TiO(SO4)·H2O (P212121) / r²SCAN / average atomic basin volume of titanium from Bader analysis: 7.0 Å^3 / average atomic basin volume of hydrogen from Bader analysis: 1.8 Å^3 / average atomic basin volume of sulfur from Bader analysis: 3.4 Å^3 / average atomic basin volume of oxygen from Bader analysis: 15.6 Å^3
Sr5Pd2Au (I4/mcm) / r²SCAN / reflectivity at 450 nm: 49 % / reflectivity at 550 nm: 56 % / reflectivity at 633 nm: 57 % / reflectivity at 650 nm: 58 %
sodium tellurate dihydrate (C2/c, No. 15) / r2SCAN+rVV10 / CBM effective mass: 0.54 m0
Fe$_{3}$Mn$_{3}$Li$_{4}$Te$_{2}$O$_{16}$ (Cm, No. 8) / r2SCAN+U / net magnetization: 0.04 Bohr magnetons per atom
Mn$_{2}$NiO$_{6}$ (P-31m, No. 162) / r2SCAN+U / N(E$_{F}$): 0.27 per eV per atom
Ni$_{15}$CoGe$_{4}$ (P4/mmm, No. 123) / r²SCAN / resistivity–mean free path product along the worst axis: 49.0 ×10⁻¹⁶ Ω m² / spin polarization of the current: 39 %
Ir$_{2}$MnNb (P4/mmm, No. 123) / r²SCAN / elastic modulus c$_{11}$: 304 GPa / elastic modulus c$_{12}$: 128 GPa / elastic modulus c$_{13}$: 209 GPa / elastic modulus c$_{33}$: 412 GPa / elastic modulus c$_{44}$: 139 GPa / elastic modulus c$_{66}$: 123 GPa
YAlSe3 (Ama2) / r2SCAN+rVV10 (remark: elastically unstable) / elastic modulus c$_{11}$: 84.5 GPa / elastic modulus c$_{12}$: 12.7 GPa / elastic modulus c$_{13}$: 17.5 GPa / elastic modulus c$_{22}$: 23.2 GPa / elastic modulus c$_{23}$: 6.0 GPa / elastic modulus c$_{33}$: 66.8 GPa
CsAsCl$_{4}$ (P2$_{1}$, No. 4) / r2SCAN+rVV10 / formation energy: -1.39 eV/atom
CaOsBr6 (C2/m) / r2SCAN+rVV10 / average Bader charge of Ca: 1.55 e / average Bader charge of Os: 1.10 e / average Bader charge of Br: -0.44 e
Ir$_{2}$CrMg (P4/mmm, No. 123) / r²SCAN / formation energy: -0.32 eV/atom
C$_{18}$H$_{14}$F$_{2}$N$_{2}$Si (P-1, No. 2) / r2SCAN+rVV10 / average Bader charge of N: -0.56 e / average Bader charge of H: 0.07 e / average Bader charge of Si: 3.14 e / average Bader charge of C: -0.06 e / average Bader charge of F: -0.88 e
Al$_{3}$Gd (R-3m, No. 166) / r²SCAN / formation energy: -0.44 eV/atom
bismuth magnesium titanate (P2$_{1}$/c, No. 14) / r2SCAN shifted to the HSE06 gap / refractive index n (λ → ∞): 2.47 / high-frequency dielectric constant ε$_{∞}$: 6.10 / real refractive index (589 nm): 2.59 / optical birefringence (λ → ∞): 0.050 / optical anisotropy Δn (589 nm): 0.058 / constringence: 17
C17H20O2 (P-1) / r2SCAN + spin-orbit coupling / spin splitting ΔE$_{VB}$: 0.00 meV / valence-band spin-splitting strength α$_{v}$: 0.00 eV Å / spin splitting of the conduction band: 0.00 meV / conduction-band spin-splitting coefficient α: 0.00 eV Å
V$_{5}$TaS$_{2}$ (Immm, No. 71) / r²SCAN / bulk modulus: 165 GPa
C$_{16}$H$_{36}$Ag$_{2}$N$_{8}$O$_{8}$ (P-1, No. 2) / r2SCAN+rVV10 / CBM effective mass: 1.30 m0
Al$_{3}$Ir$_{2}$NiZr$_{3}$ (P-62m, No. 189) / r²SCAN / avg. Im ε$_{inter}$ for λ from 800 to 2500 nm: 32
Rh$_{3}$Rb$_{2}$Se$_{4}$ (Fmmm, No. 69) / r2SCAN+rVV10 / net magnetization: 0.00 Bohr magnetons per atom
Hf$_{3}$SrAs$_{4}$ (P6$_{3}$/mmc, No. 194) / r²SCAN / CIE L*: 69 / CIELAB a*: -4 / yellowness (b*): 0.00 / CIE 1976 a,b chroma: 4
CaSr$_{2}$S$_{3}$ (P-3m1, No. 164) / r2SCAN+rVV10 / CBM effective mass: 0.42 m0
NpCaLi$_{2}$S$_{4}$ (I-4m2, No. 119) / r2SCAN shifted to the HSE06 gap / refractive index n (λ → ∞): 2.34 / high-frequency dielectric constant ε$_{∞}$: 5.49 / real refractive index (589 nm): 2.53 / optical birefringence (λ → ∞): 0.059 / optical anisotropy Δn (589 nm): 0.072 / energy at which direct absorption first reaches 1 per micrometre: 2.41 eV
LiZnInF6 (P42nm) / r²SCAN / EFG V$_{zz}$ (Li): -0.041 ×10²¹ V/m² / asymmetry parameter of the electric field gradient at Li: 0.24 / abs(C$_{Q}$) for Li: 0.039 MHz / highest pure quadrupole resonance frequency of lithium: 0.020 MHz / EFG V$_{zz}$ (Zn): 1.98 ×10²¹ V/m² / asymmetry parameter of the electric field gradient at Zn: 0.13
FrAs4O6At (P6/mmm) / r2SCAN+rVV10 / CBM effective mass: 0.39 m0